Computed values

Al4In2PSb5 (Aem2, no. 39) by PBEsol -> hole mass (harmonic mean over directions) 0.139 m_e, energy of mixing from In6PSb5 and Al6PSb5 in the Pmm2 structure 2.708 meV/atom
LaGaAl2O6 (P-1) by PBEsol -> volume 12 Å³/atom
Zr6TiBi2 (P31m, no. 157), Zr_Bi^0 defect, calculated in a cell of 27 atoms by SCAN -> density of states within about 0.4 eV of the Fermi level 0.832 states/eV per atom
Cs2PbCl2At2 (I4/mmm, no. 139), At_Cl^0 defect, calculated in a cell of 35 atoms by r2SCAN -> computed widest gap near the Fermi level 2.579 eV, computed gap between filled and empty levels 2.579 eV
Zr3Pt2AuAl3 (P31m, no. 157), V_Au^0 defect, calculated in a cell of 54 atoms by HISS -> density of states within about 0.4 eV of the Fermi level 0.406 states/eV per atom
Ti2SnS4Te2 (Cm, no. 8) by HSE06+D3(BJ) -> energy of formation -1.0 eV/atom
Sr2AuBi (Fm-3m) by PET-OMAD-S (machine-learned potential) -> volume 30 Å³/atom
SrAg4Zn (P3m1), Y substituting for Sr, 1 in 9 by PBEsol -> density of states within about 0.4 eV of the Fermi level 0.410 states/eV per atom
CaMnFeSi2 (I-4m2, no. 119), Pt_Fe defect, on 1 of 5 sublattice sites by PBEsol -> density of states within about 0.4 eV of the Fermi level 0.597 states/eV per atom, spin polarisation near the Fermi level -25.81 %, net spin moment of the cell 12.87 μB, largest spin moment on one atom 2.066 μB
Ti2Ni3Si4 (P2_1/c, no. 14), Hf_Ti defect, on 1 of 8 sublattice sites by SevenNet-l3i5 (machine-learned potential) -> substitution energy -0.2 eV
Y3Sc2InN6 (C2/m, no. 12), (100) slab, 15.0 Å thick by r²SCAN+D3(BJ) -> surface energy 2.9 J/m2
Ga4P3As (Pm, no. 6), V_P^0 defect (site 4 of 6), 32-atom cell, chemical potentials of the pure elements by PBEsol -> defect formation energy 3.1 eV
ZrAgAl (Cmcm, no. 63), (100) slab, 9.3 Å thick by r2SCAN -> surface energy 1.6 J/m2
Sr5Ga2 (C2/c, no. 15), (001) slab, 12.1 Å thick by r2SCAN -> mean distance to the nearest neighbour 3.218 Å, distance between the film's outermost nuclei 11.04 Å, shortest distance between two atoms 3.023 Å
BeCdSe2 (Pmc2_1, no. 26), (010) slab, 20.9 Å thick by HSE12s -> ionization energy 6.0 eV
MnFe2Co8Ni (Cmm2), (010) surface, 10.5 Å film by HSE06 -> density of states within about 0.2 eV of the Fermi level 0.260 states/eV per atom, spin polarisation near the Fermi level -26.92 %, largest spin moment on one atom 3.780 μB
MgB2S4 (I4/m), (100) surface, 13.5 Å film by PBEsol -> computed smallest direct gap 2.170 eV
AuCuAl (Ama2, no. 40), V_Al^0 defect, calculated in a cell of 36 atoms by r²SCAN+D4 -> density of states within about 0.4 eV of the Fermi level 0.273 states/eV per atom
Y4HfTiIr2Si4 (I-42m, no. 121) by PBEsol -> volume 19 Å³/atom
VSn2O6 (C2/m, no. 12) by r2SCAN (remark: doubtful) -> mean electron mass 4.18 m_e
Ta2NbMo2S10 (P1, no. 1) by rev-vdW-DF2 -> density of states within about 0.4 eV of the Fermi level 0.425 states/eV per atom
Bi4V2O11 (P-1, no. 2), neutral antisite vanadium on the bismuth sublattice (site 2 of 2), calculated in a cell of 34 atoms by Hartree-Fock -> net spin moment of the cell 2 μB, largest spin moment on one atom 1.730 μB
MnCr2Se4 (Fd-3m), neutral O interstitial, 28-atom cell, from the pure elements by PBEsol -> defect formation energy -0.6 eV
Al5PAsSb3 (Imm2, no. 44), (010) slab, 4.2 Å thick by LDA (remark: doubtful: it includes the strain energy of another functional's geometry) -> surface energy 0.7 J/m2